First-principles data

r²SCAN run on Zr₃SiO₈ [I-42m] finished: static dielectric constant = 21.1
PBEsol run on RbMgN₃O₆ [R3], fixed CsMgN₃O₆ cell finished: static dielectric constant = 7.8